Simulation summary

- wurtzite gallium nitride, complex of a substitutional Ca impurity at the Ga site and an interstitial F atom, charge -2, atom: F with 5 Ga at 1.99 to 2.59 Å, 1 Ca at 2.08 Å and 6 N at 2.33 to 2.56 Å, part of the defect: r²SCAN ΔSCF (remark: such values missed their lab check, which had only other elements) F 1s XPS chemical shift vs. F on the N site (q = +2) -4.16 eV, initial-state contribution to the F 1s core-level shift relative to substitutional F on the N site in charge state +2 -4.82 eV, core-hole screening contribution to the F 1s binding-energy shift with respect to substitutional F_N with charge +2 0.66 eV
- Si at the Σ13(510)[001] symmetric tilt GB in bcc W, interstitial dopant, areal concentration 1.3×10¹⁸ m⁻²: r²SCAN shortest Si–W interatomic distance 2.47 angstrom, Bader-analysis charge state of the silicon solute (negative = electrons gained) -0.75 e, normal expansion relative to the clean grain boundary 0.12 angstrom